Compound; Symmetry; Theory; Volume [Å³/atom]
SrLaMoTcO6; Pc; r²SCAN+U; 12.9
AgSr3HBrF3; No. 44; r²SCAN; 20.8